{"formula": "the reaction AlH(acac)* → AlH* + acac* on Ir(111)", "case": "acac: acetylacetonate", "xc": "rev-vdW-DF2", "remark": "this method puts whole depositions too far uphill", "ΔEr (each adsorbed species calculated separately) [eV]": 1.58}
{"formula": "parallel-stacked bilayer BN (Ab Bc registry)", "case": "at -1% biaxial strain, sites lettered from the bottom, anions in capitals", "xc": "HSE06 on r2SCAN+rVV10 geometries", "remark": "not checked against measurements; the conduction edge is a shallow state that may depend on the vacuum's width", "energy of the conduction band bottom at the zone centre with the top-side vacuum level set to zero [eV]": -0.751, "layer-projected weight of the conduction band minimum (CBM) on layer 1 from the bottom [%]": 43, "layer-projected weight of the conduction band minimum (CBM) on layer 2 from the bottom [%]": 57}
{"formula": "an intermediate of the gas-phase ligand exchange WO2Cl2 + BH3 → WH(O)2Cl + BH2Cl", "case": "singlet, whose only reacting bonds are the old W-Cl and the new W-H, off the path", "xc": "ωB97M-V//ωB97X-D3(BJ)", "remark": "not checked against measurements", "H(298 K) − ΣH(free reactants, 298 K) [kJ mol⁻¹]": -99.4}
{"formula": "reaction Al(CH3CH(CH2)CH3)(Cp)* → Al(Cp)* + CH3CH(CH2)CH3* on Al-terminated Al3Ti(110)", "xc": "harmonic transition-state theory on rev-vdW-DF2", "remark": "this method missed its lab check on barriers; no saddle, as the path falls straight to the products", "decadic logarithm of the forward rate coefficient in s⁻¹ at 200 °C": 11.8, "decadic logarithm of the forward rate coefficient in s⁻¹ at 300 °C": 12.0, "decadic logarithm of the forward rate coefficient in s⁻¹ at 400 °C": 12.1, "log10 of the backward rate constant in site⁻¹ s⁻¹ at 300 °C and unit coverages": 11.6}
{"formula": "amorphous InGaZnO4", "case": "In atom (bonded to 5 O; 2.94 Å from the defect) at interstitial H (charge +1; as a hydroxyl; nearest metals Zn at 2.2 Å, Zn at 2.4 Å, Zn at 2.7 Å, In at 2.7 Å and In at 2.9 Å)", "xc": "DFT-r2SCAN", "remark": "not checked against measurements; a learned potential made the glass; without the cell's charged background, about 0.2 eV higher per unit of positive charge; with the core hole its sign may differ", "In 1s XPS binding energy shift (initial-state approximation) referenced to the mean of all In sites in the defect-free film [eV]": -0.04, "initial-state contribution to the In 1s binding energy shift, referenced to the same atom with no defect present [eV]": 0.00}
{"formula": "Sc-doped anatase TiO2 with 4 Sc substituting for Ti and 2 oxygen vacancies per 8 formula units", "case": "lowest arrangement found, stress-free, space group C2/m", "xc": "HSE06 on r2SCAN+rVV10 geometries", "remark": "not checked against measurements; the anatase cell is partly reconstructed", "calculated band-gap energy [eV]": 5.48}
{"formula": "amorphous Al2O3 on amorphous InGaZnO4", "case": "Al atom (bonded to 3 O at 1.76 to 1.78 Å and 1 N at 1.82 Å; bonded to the added N; 0.5 Å into the amorphous Al2O3 from the interface) at an O vacancy with added NH (charge 0; 1.2 Å into the amorphous InGaZnO4 from the interface) in a stack", "xc": "PBEsol ΔSCF on HSE06 geometries", "remark": "atoms' shifts narrowly missed their lab check; one small model of the interface; the frozen core made Al's shifts 12% off in test molecules", "defect-induced shift in the Al 2p binding energy of the same atom [eV]": -0.20, "Al 2p chemical shift due to initial-state effects, relative to the same atom in the defect-free system [eV]": -0.12, "final-state relaxation contribution to the Al 2p BE shift vs. the same atom with no defect [eV]": -0.08}
{"formula": "a shorted capacitor of wurtzite ZnO (0001) between Si-ended NiSi2(111) electrodes", "case": "8 cation planes thick, fluorite-type NiSi2 strained to fit the film, abrupt single-domain model", "xc": "r2SCAN+rVV10", "remark": "the same calculation in HSE06 missed its lab check; carriers spilled into the film in r2SCAN+rVV10, so barriers and fields reflect a pinned band edge, not the interface", "EC − EF at the interface that the polarisation points away from [eV]": -0.74, "Φn (P pointing toward the interface) [eV]": -0.02, "φBp at the interface where P points from the electrode into the film [eV]": 1.93, "Schottky barrier for holes ΦBp (P toward the contact) [eV]": 1.20}
{"formula": "hydroxylated bixbyite In2O3(111), with 3.4 bridging OH per nm²", "case": "reaction O-H* + GaEt3 → O-GaEt2* + C2H6 (first ligand exchange), 1.78 nm² cell", "xc": "transition-state theory on HSE06-D3(BJ)//r2SCAN+rVV10", "remark": "r2SCAN+rVV10 missed its lab check on barriers", "log₁₀ of the first-order rate constant for reaction from the adsorbed state, in s⁻¹, at 100 °C": 0.7, "log₁₀ of the first-order rate constant for reaction from the adsorbed state, in s⁻¹, at 200 °C": 3.2, "log₁₀ of the first-order rate constant for reaction from the adsorbed state, in s⁻¹, at 300 °C": 4.8, "log₁₀ of the first-order rate constant for reaction from the adsorbed state, in s⁻¹, at 400 °C": 5.9}
{"formula": "bare (0001) face of ruthenium", "case": "reaction RuO4 → RuO3* + O* at a full inhibitor layer of ethanethiol (bound by EtSH → C2H5S* + ½ H2; 6.3 per nm²), 1.57 nm² cell", "xc": "r2SCAN+rVV10", "remark": "not checked against measurements; the inhibitors move aside, over an unknown barrier; the top may be a constrained point on the way into the layer", "transition-state level, with the zero of energy at the separated reactants [eV]": -0.44, "transition-state energy difference between the inhibited and uninhibited surfaces (inhibited − uninhibited, each at its best site) [eV]": 4.82}
{"formula": "amorphous Ta2O5 surface bearing 4.7 OH groups per nm²", "case": "reaction Ru(EtCp)(NC4H4) → RuC11H13N(H)* (in which the surface's O-H bond parts, with what it took from the surface in brackets; Ru(EtCp)(NC4H4) = (ethylcyclopentadienyl)(pyrrolyl)ruthenium), 1.27 nm² cell, gas at 10 Pa", "xc": "transition-state theory on optB88-vdW//r2SCAN+rVV10", "remark": "r2SCAN+rVV10 missed its lab check on sticking probabilities; no saddle was found; one patch of a glass that a learned potential made; the path is probably at a poor site; the product can fall back, so it assumes a further step that takes 1 s; the slab has a lower form", "log10 of the net rate per site in s⁻¹ at 150 °C, for this reaction in the absence of competing ones": -2.7, "log10 of the net rate per site in s⁻¹ at 250 °C, for this reaction in the absence of competing ones": -2.3, "log10 of the net rate per site in s⁻¹ at 350 °C, for this reaction in the absence of competing ones": -2.1, "log10 of the net rate per site in s⁻¹ at 450 °C, for this reaction in the absence of competing ones": -2.6}
{"formula": "alpha-quartz SiO2", "sg": "P3221", "case": "As on Si's site next to a vacancy of Si, charge 0, spin 1/2, about C1 symmetry, nucleus: Si with 4 O at 1.60 to 1.61 Å, 4.13 Å from the atom with the most spin", "xc": "DFT-HSE06", "remark": "the isotropic part lacks core polarization", "eigenvalue of A(²⁹Si) closest to zero [MHz]": -0.34, "²⁹Si hyperfine parameter A2 (principal values ordered by magnitude) [MHz]": -0.37, "largest-magnitude principal component of A(²⁹Si) [MHz]": -1.11}
{"formula": "β-N4Si3", "sg": "P6_3/m, No. 176", "case": "selenium on the nitrogen site (Se_N), on the 2c site with 3 Si neighbours at a mean 1.73 Å, in the growth that favours it most, with chemical potentials relative to the elements of -0.77 eV for Se and -2.23 eV for N", "xc": "r2SCAN with HSE06 band edges", "remark": "not converged with the cell's size; the defect may not keep this charge in a larger cell; an unsure finite-size correction; not checked against measurements", "formation energy in the +3 charge state with the Fermi level at the valence band maximum [eV]": 1.30}
{"formula": "Si", "case": "vacancy–aluminum complex (Vac_Si–Al_Si), net spin 2 μB at charge -1 and 1 μB at charge -2", "xc": "HISS", "remark": "the spin is unsure; it has rearranged away from the named sites; one vibration describes it poorly; such barriers missed their lab check, and real ones can be far lower", "classical e⁻ capture barrier (CCD curve crossing, q_initial = -1) [eV]": 0.03, "Marcus activation energy for electron capture by the defect in charge state -1 [eV]": 0.00}
{"formula": "a-SiO_x with x = 1.75 (simulation cell: Si40O70)", "case": "reaction Si-O + HF → Si-F + H-O of one molecule with one Si-O bond, at one 1.63 Å bond picked for a low transition state, with the attacked Si bonded to 4 O, and the leaving O to 2 Si at an angle of 119° to the bond, before the molecule comes", "xc": "r2SCAN+rVV10", "remark": "the glass is a bond-switching model", "q_Bader(attacked Si) [e]": 3.26, "QTAIM charge of the leaving O atom [e]": -1.63}
{"formula": "ruthenium at the Σ9 (114)[1-10] symmetric tilt grain boundary in bcc molybdenum", "case": "substituting for Mo 1.3 Å from the boundary plane, one solute atom per 0.84 nm²", "xc": "DFT-r2SCAN", "remark": "this method missed its lab check", "dopant or impurity segregation energy, bulk Mo substitutional site as zero (negative if trapped) [eV]": -0.80}
{"formula": "O at the Cu(111)/TiN(111) coincidence interface with N-terminated TiN", "case": "substituting on the most open Cu site, one solute atom per 0.66 nm², matched at 4:3 surface cells, rotated by 30°, TiN strained by -2.4% and -2.4%", "xc": "DFT-r2SCAN", "remark": "not checked against measurements; an idealized interface, with no sites tried inside the TiN; the solute relaxes over 1 Å off that site", "solute segregation energy, referenced to an interstitial site in bulk Cu (negative values favour segregation) [eV]": 0.42}
{"formula": "hexagonal OZn", "sg": "P6_3mc, No. 186", "case": "1/3[1-100](0001) slip, in the glide set, under 2% tensile biaxial strain in the plane", "xc": "PBEsol on r2SCAN geometries", "remark": "not checked against measurements", "γus (normal relaxation only) [mJ/m²]": 887, "γ-surface energy at the full slip vector, atoms relaxed only perpendicular to the slip plane [mJ/m²]": 82.6}
{"formula": "fluorite CaF2", "case": "sodium on the calcium site (Na_Ca), in its lowest form at each charge", "xc": "DFT-r2SCAN", "remark": "the supercell may bias an open shell's anisotropy; not checked against measurements", "lowest eigenvalue of the elastic dipole tensor in charge state 0 (positive for lattice expansion) [eV]": -1.8, "median of the three elastic dipole tensor eigenvalues for the defect with charge 0 (positive when the crystal tends to expand) [eV]": 2.9, "highest principal component of the elastic dipole tensor, P_max (charge state 0, positive for expansion of the host) [eV]": 3.3}
{"formula": "sublimation of crystalline Ta4F20 as intact molecules", "case": "molecular crystal, space group C2/m, 1 formula unit per primitive cell", "xc": "PBE0-D4//rev-vdW-DF2", "remark": "the same calculation in rev-vdW-DF2 missed its lab check on differences between like compounds", "electronic sublimation energy (no vibrational corrections) [kJ mol⁻¹]": 97.3, "enthalpy change on sublimation at 298 K [kJ mol⁻¹]": 92.5, "ΔE_disp (D4 part of the static sublimation energy) [kJ mol⁻¹]": 104.1}
{"formula": "amorphous InZnO_x (In/Zn = 1/5)", "case": "O atom (bonded to 1 In and 3 Zn at 1.94 to 2.17 Å) (the lower in coupling of 2 such), defect-free, quenched sample 1", "xc": "HSE06 on r2SCAN geometries", "remark": "such values missed their lab check; a learned potential made the glass", "¹⁷O quadrupole coupling C_Q (eQV_zz/h) [MHz]": -3.02}
{"formula": "cubic Cu", "sg": "Fm-3m, No. 225", "case": "Sc_Cu at the (111) intrinsic stacking fault", "xc": "DFT-r2SCAN", "Q_Bader(Sc), site nearest the fault plane [e]": 1.52, "shortest interatomic distance from Sc at the site adjacent to the fault plane (closest site) [angstrom]": 2.604, "Bader charge on Sc in the bulk-like region far from the fault [e]": 1.51, "nearest-neighbor distance of Sc far from the fault [angstrom]": 2.602, "V_rel (far from the fault) [Å3]": 9.4}
{"formula": "amorphous InZnO_x (In/Zn = 1/1)", "case": "O atom (of a hydroxyl; neighbours In at 2.14 Å (which has 6 O), In at 2.19 Å (6 O), In at 2.39 Å (6 O); H at 0.989 Å; 0.99 Å from the defect) at an O vacancy holding two H (charge +2; as one H on metal and a hydroxyl; the missing O was bonded to 4 In; nearest metals In at 2.0 Å, In at 2.1 Å, In at 2.4 Å, In at 2.6 Å and In at 3.5 Å)", "xc": "HSE06 ΔSCF on r2SCAN geometries", "remark": "a learned potential made the glass; without the cell's charged background, about 0.2 eV higher per unit of positive charge", "O 1s binding energy relative to the average for oxygen in the defect-free film [eV]": 1.35}
{"formula": "an isolated pair of neutral Sb and I atoms", "case": "lowest electronic state found, classical scattering by the repulsive part of the potential, by centre-of-mass energy", "xc": "scalar-relativistic r2SCAN", "remark": "not checked against measurements", "momentum-transfer cross section at 100 eV [Å²]": 5.99, "momentum-transfer cross section at 300 eV [Å²]": 3.79, "momentum-transfer cross section at 1000 eV [Å²]": 2.14, "momentum-transfer cross section at 3000 eV [Å²]": 1.14}
{"formula": "fluorinated (-111) facet of m-HfO2 carrying 18.3 F per square nanometre", "case": "reaction HfCl2* + F* + SiCl4(g) → HfCl3* + SiFCl3(g) at a top Hf atom (originally bonded to already come out onto the surface, 6.3 Å from its site, and has 6 F), in a rebuilt form of the surface, 1.31 nm² cell", "xc": "rev-vdW-DF2//r2SCAN+rVV10", "remark": "not checked against measurements; the surface has many rebuilt forms, and lower ones may exist; the surface is metastable, as it has a lower form", "reaction energy of the ligand's uptake [eV]": -0.21}
{"formula": "gas-phase reaction Al(CH3)2Cp → Al(CH3)2 + Cp", "xc": "a collision-limit estimate on ωB97M(2)//PBE0-D3(BJ) with Lindemann falloff", "remark": "not checked against measurements", "log10 of an upper bound on the rate constant in s⁻¹ at 300 °C, in 100 Pa of N2": -11.6}
{"formula": "rutile TiO2", "case": "(101) film clamped to the lattice of SnO2, space group Pc, the ideal rutile cell's axes", "xc": "DFT (LDA)", "remark": "not checked against measurements; the cell is polar, so this may be a frozen ferroelectric's response; undoped rutile TiO2 comes out much too soft", "polarization P from ionic displacements and formal charges [μC/cm2]": 31.7}
{"formula": "AsGa", "case": "magnesium interstitial (Mg_i), charge +2, no free-carrier scattering, 1e20 defects/cm³, 300 K, relaxation-time approximation", "xc": "HSE06 (partly with r2SCAN force constants) + T-matrix and Boltzmann transport", "remark": "the same calculation in r2SCAN missed its lab check on dopants that give free carriers; the defect's scattering is probably a little low", "frequency up to which the spectral thermal conductivity integrates to 50% of κ_lat [THz]": 1.5, "cutoff phonon mean free path for 50% accumulation of κ_lat [nm]": 350}
{"formula": "surface reaction COH* → CO* + H* on the Al-terminated γ-TiAl(110) surface", "xc": "harmonic transition-state theory on optB88-vdW//rev-vdW-DF2", "remark": "the same calculation in rev-vdW-DF2 missed its lab check on barriers", "decadic logarithm of the forward rate coefficient in s⁻¹ at 200 °C": 7.1, "decadic logarithm of the forward rate coefficient in s⁻¹ at 300 °C": 8.1, "decadic logarithm of the forward rate coefficient in s⁻¹ at 400 °C": 8.9, "log10 of the backward rate constant in site⁻¹ s⁻¹ at 300 °C and unit coverages": -1.1}
{"formula": "orthorhombic PdSi", "sg": "Pnma, No. 62", "case": "interstitial silicon (Si_i)", "xc": "DFT-r2SCAN", "remark": "this method missed its lab check on diffusion in compounds; its lowest form is Si on Pd's site plus Pd interstitial", "migration energy Em (∥ b) [eV]": 0.83, "b-axis diffusion activation energy, E_f + Em, stoichiometric crystal at 300 °C [eV]": 3.31, "Em (∥ b) from the lowest metastable minimum on the path [eV]": 0.16, "activation energy for migration along [001] [eV]": 0.83, "activation energy for diffusion along c (formation + migration), stoichiometric crystal at 300 °C [eV]": 3.31, "migration barrier along the c axis relative to the lowest metastable state on the path [eV]": 0.16}
{"formula": "unmodified HfO2(001) in the monoclinic phase", "case": "ordered monolayer of the carboxylic acid C5H10O2 (R-COOH → RCOO* + H*, R = butyl, H* on a surface anion), 2.53 molecules per nm², 2 per cell", "xc": "BEEF-vdW on rev-vdW-DF2 geometries", "remark": "not checked against measurements; includes a rearrangement of the surface", "energy change per molecule on reaction of the gas with the uncoated surface (negative if energy is released) [eV]": -2.28}
{"formula": "an In vacancy with added 3 H near the interface of amorphous HfO2 on amorphous In3GaZn2O8", "case": "3.2 Å into the amorphous In3GaZn2O8 from interface 1", "xc": "DFT-r2SCAN", "remark": "one site in one model; one charge is only metastable; the glass itself may hold the carrier; the same calculation in HSE06 missed its lab check", "ε(+2/0) − E_VBM, a-In3GaZn2O8 [eV]": -0.27}